tetragonal K1 N3 Zr2(101) [I4/mmm, #139]
functional: r2SCAN
E_surf: 1.19 J/m^2

orthorhombic ordered W0.5Mo0.5CoB(103) [Pmn21, #31], ISPIN = 1
functional: r2SCAN
E_surf: 3.64 J/m^2

tetragonal Ni12P5(101), ISPIN = 1
functional: r2SCAN
E_surf: 1.43 J/m^2

orthorhombic Ni2 Zn3 Zr1(110) [Imm2, #44], ISPIN = 1
functional: r2SCAN
E_surf: 1.79 J/m^2

monoclinic Ca2 La3 N4(001) [C2/m, #12]
functional: r2SCAN
E_surf: 0.70 J/m^2

triclinic Ge3 Hf1 Mg1 O9(10-3) [P-1, #2]
functional: r2SCAN
E_surf: 1.15 J/m^2

rhombohedral Al2 Ge1 Ni1 O6(10-14) [R3, #146]
functional: r²SCAN+U
remark: may be polar
E_surf: 1.68 J/m^2

tetragonal Al4 Fe1 Os1(001) [I41/amd, #141], ISPIN = 1
functional: r2SCAN
E_surf: 1.89 J/m^2

tetragonal ordered ScAs0.5P0.5(110) [P4/nmm, #129]
functional: r2SCAN
E_surf: 0.77 J/m^2

MnNi12Ga2Sb [I4/mmm], (101) surface
functional: r2SCAN
E_surf: 2.01 J/m^2

monoclinic C3 La2 Ta2(101) [C2/m, #12]
functional: r2SCAN
E_surf: 1.57 J/m^2

rhombohedral C3 Hf2 N1 Nb1 Sc1(01-18) [R3m, #160]
functional: r2SCAN
E_surf: 1.64 J/m^2

trigonal Mg3 Se6 Si2(10-10) [P-31c, #163]
functional: r²SCAN+rVV10
E_surf: 0.60 J/m^2

rhombohedral Li1 Os4 Ta3(02-21) [R-3m, #166]
functional: r2SCAN
E_surf: 3.32 J/m^2

LaC9 [P-3m1], (0001) surface
functional: r²SCAN+D4
E_surf: 0.19 J/m^2

cubic Ba1 O6 Sn1 Ta1 Tl1(100) [F-43m, #216]
functional: r2SCAN
remark: may be polar
E_surf: 1.08 J/m^2